DFT results

Task: estimate the SCAN+rVV10 result for a substitutional oxygen impurity at the nitrogen site (3-fold site) in hexagonal ditungsten trinitride (1 in 24) (remark: doubtful: it includes the strain energy of another functional's geometry).
Answer: substitution energy -3.1 eV

Task: estimate the PET-MAD-S 1.6 (machine-learned potential) result for Ge substituting for Al in purple plague (AuAl2) (Fm-3m) (1 in 16).
Answer: substitution energy 0.8 eV

Task: estimate the HSE06 result for a substitutional osmium impurity at the iron site (site 1 of 3) in Fe4OF7 (Imm2) (1 in 12).
Answer: theoretical widest gap near the Fermi level 0.586 eV, theoretical gap between filled and empty levels 0.306 eV, net spin moment of the cell 3 μB and largest spin moment on one atom 3.838 μB

Task: estimate the HSE06 result for In2GaAl3P6 (Pm).
Answer: theoretical widest gap near the Fermi level 2.202 eV and theoretical gap between filled and empty levels 2.202 eV

Task: estimate the MVS result for a substitutional silicon impurity at the carbon site in Ta2CSeTe (P3m1) (1 in 7).
Answer: density of states within about 0.4 eV of the Fermi level 0.236 states/eV per atom

Task: estimate the PET-OMat-S (machine-learned potential) result for In4AlGa3N2As6 (Cm).
Answer: volume 23 Å³/atom

Q: What does r2SCAN give for SrNb6Sn6 (P6/mmm)?
A: The density of states within about 0.4 eV of the Fermi level is 0.514 states/eV per atom.

Task: estimate the BEEF-vdW result for Zr2RhNi6(001) (C2/m) (18.0 Å film).
Answer: work function 5.0 eV

Q: What does PBEsol give for a neutral missing manganese atom in MnCo3 (P-6m2) (36-atom cell) (remark: doubtful)?
A: The mean outward shift of the defect site's first shell of neighbours is -0.018 Å and the largest shift of a host atom is 0.034 Å.

Q: What does HSE06 give for KRbCd2Ir2Cl12 (C2)?
A: The density is 3.625 g/cm³, the mean distance to the nearest neighbour is 2.481 Å, the lattice constant a is 15.63 Å, the lattice constant b is 11.38 Å, the lattice constant c is 6.572 Å and the β of the conventional cell is 114.8 °.

Q: What does HSE06 give for YRhAu2 (I4/mmm) (remark: doubtful: it includes the strain energy of another functional's geometry)?
A: The formation energy is -0.7 eV/atom.

Q: What does HSE06 give for Ir3Ni (I4/mmm)?
A: The theoretical band gap is 0.0 eV.

Q: What does r2SCAN give for InSn3 (I4/mmm)?
A: The lattice constant a is 4.981 Å and the lattice constant c is 8.709 Å.

Task: estimate the r2SCAN+rVV10 result for a substitutional silicon impurity at the arsenic site in In3Ga2P4As (I-4m2) (1 in 5) (remark: doubtful).
Answer: net spin moment of the cell 0.500 μB and largest spin moment on one atom 0.090 μB

Task: estimate the r2SCAN result for a substitutional tantalum impurity at the hafnium site in Hf2Cr3Mn (R-3m) (1 in 8).
Answer: lattice constant a 4.946 Å, lattice constant c 12.12 Å, mean distance from the doped site to its 16 nearest neighbours 2.920 Å and change in volume per atom -0.881 %

Q: What does r2SCAN give for Ba2OsRhO6 (R-3)?
A: The magnetic moment is 0.3 μB/atom.

Task: estimate the SevenNet-l3i5 (machine-learned potential) result for CsCo3O6 (C2/m).
Answer: volume 15 Å³/atom

Q: What does PBEsol give for Cu2HgGeS2Se2 (Fmm2)?
A: The bulk modulus is 72 GPa.

Task: estimate the BEEF-vdW result for TaNb4Mo5 (P4/mmm).
Answer: density of states within about 0.4 eV of the Fermi level 0.743 states/eV per atom

Task: estimate the HISS result for PdPt2Sb2 (R-3m).
Answer: density of states within about 0.4 eV of the Fermi level 0.292 states/eV per atom

Task: estimate the SevenNet-0 (machine-learned potential) result for RhPt2Ge4(010) (C2/m) (5.0 Å film).
Answer: surface energy 0.9 J/m2

Q: What does AM05 give for MoWRu6Ge8 (R3)?
A: The density of states within about 0.4 eV of the Fermi level is 0.614 states/eV per atom.

Task: estimate the LDA result for TiVRuSn(110) (F-43m) (6.7 Å film) (remark: doubtful: it includes the strain energy of another functional's geometry).
Answer: surface energy 2.1 J/m2

Task: estimate the PBEsol result for the (100) surface of Zr4IrGa (I422) (13.2 Å film).
Answer: work function 3.4 eV

Q: What does PBEsol give for a neutral silver-on-chromium antisite in CrAg7 (Fm-3m) (32-atom cell)?
A: The density of states within about 0.4 eV of the Fermi level is 0.304 states/eV per atom, the spin polarisation near the Fermi level is -5.24 %, the net spin moment of the cell is 12.95 μB and the largest spin moment on one atom is 3.886 μB.

Q: What does r2SCAN+rVV10 give for a neutral nickel-on-ruthenium antisite (site 2 of 3) in Nb2Ru3Ni3Al4 (P1) (36-atom cell, from the pure elements)?
A: The formation energy is 0.7 eV.

Task: estimate the MEAM (force field) result for Pt4Cu (I4/m).
Answer: bulk modulus 248 GPa

Task: estimate the HSE06 result for CsHO(010) (Pnma) (8.6 Å film).
Answer: theoretical smallest direct gap 3.597 eV

Task: estimate the r2SCAN result for La2AuGe(110) (P4/mmm) (10.3 Å film).
Answer: theoretical band gap 0.0 eV

Task: estimate the BEEF-vdW result for AlSiO3 (P-31m).
Answer: volume 11 Å³/atom

Task: estimate the r2SCAN result for YNiGe3(100) (Cmmm) (4.0 Å film).
Answer: surface energy 1.2 J/m2

Task: estimate the r2SCAN result for IrCoGe2(110) (P4/mmm) (8.2 Å film) (remark: doubtful).
Answer: work function 4.8 eV